Computed values

Calculations on an O vacancy in SrCa(CO₃)₂ in Pmc2₁ (at (0.5, 0.15, 0.88) on the 2b Wyckoff position) with DD-RSH-CAM yield a trap level Et − Ev (-/2-) of 8.87 eV and a trap depth Ec − Et (-/2-) of 0.57 eV.
With hybrid DFT (HSE06), we obtain for a K vacancy in KSi₂P₃ in C2/c (on the 8f position with (x, y, z) = (0.08, 0.19, 0.07)) (remark: further charges may be stable) a trap level Et − Ev (0/-) of 0.30 eV and a trap depth Ec − Et (0/-) of 1.38 eV.
With PBE0, we obtain for a H–Sr defect pair (Hᵢ–Sr_Zr) in m-zirconium(IV) oxide (remark: the host may rearrange around Sr_Zr–H_i(+1)) a trap level Et − Ev (+/-) of 1.48 eV.
Calculations on a Li–Zn defect pair (Liᵢ–Zn_Si) in elemental silicon with hybrid DFT (HSE06) (remark: at or just beyond a band edge in HSE06) yield a trap level Et − Ev (+/0) of -0.03 eV and a trap depth Ec − Et (+/0) of 1.18 eV.
Calculations on a Cl dopant on an O site in CaBr₂·6H₂O in P321 (atomic position 3e: 0.3, 0, 0) with r2SCAN+rVV10 with HSE06 band edges yield a trap level Et − Ev (+/-) of 1.99 eV and a trap depth Ec − Et (+/-) of 3.38 eV.
With hybrid DFT (HSE06), we obtain for a Se dopant on an As site in Ca₃AsCl₃ in Pm3̄m a trap level Et − Ev (+/0) of 2.63 eV and a trap depth Ec − Et (+/0) of 0.10 eV.
Calculations on O vacancy in BaSr2O3 in P-3m1 (site 2d at 1/3 2/3 0.82) with DD-RSH-CAM (remark: further charges may be stable) yield a trap level Et − Ev (2+/+) of 3.34 eV, a trap depth Ec − Et (2+/+) of 2.23 eV, a trap level Et − Ev (+/0) of 4.93 eV and a trap depth Ec − Et (+/0) of 0.65 eV.
With hybrid DFT (HSE06), we obtain for a Si dopant on an Al site in Al₄SbAs₃ in P4̄3m a trap level Et − Ev (+/0) of 1.33 eV and a trap depth Ec − Et (+/0) of 0.03 eV.
Calculations on interstitial H in Cu6TaNbSe8 in F-43m with r2SCAN with HSE06 band edges yield a trap level Et − Ev (+/0) of 0.94 eV, a trap depth Ec − Et (+/0) of 1.36 eV, a trap level Et − Ev (0/-) of 1.46 eV and a trap depth Ec − Et (0/-) of 0.84 eV.
Calculations on a F dopant on a Te site in Ba₃SnTeS₄ in Cmcm with r2SCAN+rVV10 with HSE06 band edges yield a trap level Et − Ev (+/-) of 1.40 eV and a trap depth Ec − Et (+/-) of 1.35 eV.
Calculations on a C dopant on a N site in Ca₂GeSiN₄ in I4̄ with hybrid DFT (HSE06) yield a trap level Et − Ev (3+/2+) of 0.98 eV, a trap depth Ec − Et (3+/2+) of 4.03 eV, a trap level Et − Ev (0/-) of 1.81 eV and a trap depth Ec − Et (0/-) of 3.20 eV.
With DD-RSH-CAM, we obtain for a P vacancy in Be₂Ge₂AsP₃ in C2 (at (0, 0.78, 0.5) on the 2b Wyckoff position) a trap level Et − Ev (+/0) of 0.68 eV, a trap depth Ec − Et (+/0) of 0.84 eV, a trap level Et − Ev (0/-) of 1.05 eV and a trap depth Ec − Et (0/-) of 0.47 eV.
With hybrid DFT (HSE06), we obtain for a Tm dopant on a Sn site in ZrSnS₃ in Pnma (remark: further charges may be stable; 4f levels left out) a trap level Et − Ev (+/0) of 1.50 eV and a trap depth Ec − Et (+/0) of 0.02 eV.
With r2SCAN+rVV10 with HSE06 band edges, we obtain for a La dopant on a Sr site in Sr₂MgAs₂ in Cmc2₁ (site at 0 0.04 0, multiplicity 4, Wyckoff letter a) (remark: further charges may be stable) a trap level Et − Ev (+/0) of 1.82 eV and a trap depth Ec − Et (+/0) of 0.03 eV.
Calculations on a S vacancy in CuHg₂BS₄ in I4̄ with r2SCAN with HSE06 band edges (remark: further charges may be stable) yield a trap level Et − Ev (2+/0) of 0.30 eV and a trap depth Ec − Et (2+/0) of 0.96 eV.
Calculations on a vacancy–F defect pair (V_Y–F_O) in cubic yttrium sesquioxide in Ia3̄ with hybrid DFT (HSE06) (remark: at or just beyond a band edge in HSE06) yield a trap level Et − Ev (2-/4-) of 5.90 eV and a trap depth Ec − Et (2-/4-) of -0.25 eV.
With hybrid DFT (HSE06), we obtain for a vacancy–Ti defect pair (V_Si–Ti_Si) in 4H-carborundum (remark: Ti_Si–v_Si(+1) can rearrange into a lower defect; Ti_Si–v_Si(0) can rearrange into a lower defect; Ti_Si–v_Si can rearrange into a lower defect) a trap level Et − Ev (+/0) of 0.02 eV and a trap depth Ec − Et (+/0) of 3.12 eV.
With hybrid DFT (HSE06), we obtain for a B antisite on the Al site in huntite-type yttrium aluminium borate a trap level Et − Ev (0/-) of 6.36 eV, a trap depth Ec − Et (0/-) of 1.01 eV, a trap level Et − Ev (-/2-) of 6.47 eV and a trap depth Ec − Et (-/2-) of 0.89 eV.
Calculations on a N dopant on an O site in silver(I) permanganate in P2₁/c (atomic position 4e: 0.42, 0.62, 0.84) with r2SCAN with HSE06 band edges (remark: further charges may be stable) yield a trap level Et − Ev (2+/+) of 0.54 eV, a trap depth Ec − Et (2+/+) of 0.90 eV, a trap level Et − Ev (+/-) of 0.97 eV and a trap depth Ec − Et (+/-) of 0.46 eV.
With PBE0, we obtain for a N–Ga defect pair (N_O–Ga_Zn) in indium gallium zinc oxide in P2/m (modeled as an ordered alloy) (remark: Ga_Zn–N_O(+4) may not be converged) a trap level Et − Ev (4+/+) of 0.83 eV.
Calculations on a vacancy–Ca defect pair (V_Al–Ca_Al) in aluminium nitride with PBE0 (remark: Ca_Al–v_Al can rearrange into a lower defect) yield a trap level Et − Ev (2-/3-) of 3.04 eV.
With DFT (r2SCAN), we obtain for a Zr–F defect pair (Zr_Hf–F_O) in m-hafnium(IV) oxide a trap level Et − Ev (+/0) of 4.38 eV and a trap level Et − Ev (0/-) of 4.74 eV.
Calculations on a F dopant on a Te site in AgCuInGaTe₄ in I4̄ with DD-RSH-CAM yield a trap level Et − Ev (+/-) of 0.76 eV and a trap depth Ec − Et (+/-) of 0.64 eV.
Calculations on a Pd self-interstitial in Nb₂Pd₃Se₈ in Pbam with hybrid DFT (HSE06) (remark: further charges may be stable) yield a trap level Et − Ev (+/0) of 0.51 eV and a trap depth Ec − Et (+/0) of 0.49 eV.
With r2SCAN+rVV10 with HSE06 band edges, we obtain for a Cl vacancy in C₆H₅Cl₂NaO₄S in P2₁/c (atomic position 4e: 0.42, 0.69, 0.92) a trap level Et − Ev (0/-) of 3.71 eV and a trap depth Ec − Et (0/-) of 1.09 eV.
Calculations on interstitial Y in α-YSF in P4/nmm with DD-RSH-CAM (remark: further charges may be stable) yield a trap level Et − Ev (3+/2+) of 2.56 eV, a trap depth Ec − Et (3+/2+) of 0.21 eV, a trap level Et − Ev (2+/+) of 2.68 eV, a trap depth Ec − Et (2+/+) of 0.09 eV, a trap level Et − Ev (+/0) of 2.75 eV and a trap depth Ec − Et (+/0) of 0.02 eV.
Calculations on a N dopant on an O site in Hg₂(AsO₄)F in C2/c (on the 8f position with (x, y, z) = (0.2, 0.34, 0.68)) with r2SCAN with HSE06 band edges yield a trap level Et − Ev (0/-) of 1.45 eV and a trap depth Ec − Et (0/-) of 0.76 eV.
Calculations on a F dopant on a Se site in YAgSe₂ in P2₁2₁2₁ (site at 0.23 0.99 0.53, multiplicity 4, Wyckoff letter a) with r2SCAN with HSE06 band edges yield a trap level Et − Ev (+/-) of 1.20 eV and a trap depth Ec − Et (+/-) of 0.85 eV.
Calculations on a Mg dopant on a Cu site in delafossite copper aluminum dioxide in R3̄m with hybrid DFT (HSE06) yield a trap level Et − Ev (+/0) of 2.50 eV, a trap depth Ec − Et (+/0) of 0.99 eV, a trap level Et − Ev (0/-) of 3.22 eV and a trap depth Ec − Et (0/-) of 0.26 eV.
With hybrid DFT (HSE06), we obtain for Al on Zn's site in ZnBe3Se4 in P-43m a trap level Et − Ev (+/-) of 3.38 eV and a trap depth Ec − Et (+/-) of 0.18 eV.
With DD-RSH-CAM, we obtain for a N antisite on the Al site in Ga₃AlN₄ in Cm a trap level Et − Ev (-/2-) of 4.21 eV and a trap depth Ec − Et (-/2-) of 0.06 eV.
With hybrid DFT (HSE06), we obtain for N on Se's site in HgBeSe2 in I-42d a trap level Et − Ev (+/-) of 0.33 eV and a trap depth Ec − Et (+/-) of 1.53 eV.